Simulation summary

CH3CNHCH2 adsorbed on Ni/Si-terminated NiSi(111) was studied in rev-vdW-DF2 (remark: this method missed its lab check), where its reaction energy to form it from the gases CH4, NH3 and H2 equals 2.29 eV.